DFT results

GGA-PBE run on monoclinic magnesium zinc oxide (Mg3ZnO4) in C2/m, No. 12 finished: shortest distance from Mg to its first shell of neighbours = 2.117 Å, longest distance from Mg to its first shell of neighbours = 2.134 Å
GFN1-xTB (tight binding) run on WSeS in P-6m2 finished: lowest optical phonon at the zone centre (negative if imaginary) = 16.20 cm⁻¹
GGA-PBEsol run on monoclinic Cu-Ga compound Cu7Ga in P2/m, No. 10 (remark: doubtful: it includes the strain energy of another functional's geometry) finished: formation energy = 0.0 eV per atom
GGA-PBE run on orthorhombic Nb2AsP in Imm2, No. 44, uniaxial [001] strain of +1% finished: lattice constant a = 3.393 Å, lattice constant b = 10.24 Å, lattice constant c = 11.71 Å, density = 7.145 g/cm³, mean distance to the nearest neighbour = 2.577 Å, shortest distance from As to its first shell of neighbours = 2.580 Å
r²SCAN run on tetragonal lithium zinc thiophosphate in I-4, No. 82 finished: static dielectric constant = 7
MACE-MPA-0 (machine-learned potential) run on trigonal silver zinc titanium oxide (Ag2ZnTiO4) in P-3m1, No. 164 finished: lowest optical phonon at the zone centre (negative if imaginary) = 40.82 cm⁻¹
PET-OMat-S (machine-learned potential) run on AuGaBi2 in P3m1 finished: elastic constant C44 = 1.95 GPa, Poisson's ratio (Hill average) = 0.457, longitudinal speed of sound in a polycrystal = 2.220 km/s, transverse speed of sound in a polycrystal = 0.628 km/s, elastic Debye temperature = 66.13 K
optB88-vdW run on cubic silver aluminum sulfide (AgAl5S8) in F-43m, No. 216, at p = 9 GPa finished: hole mass (harmonic mean over directions) = 0.932 m_e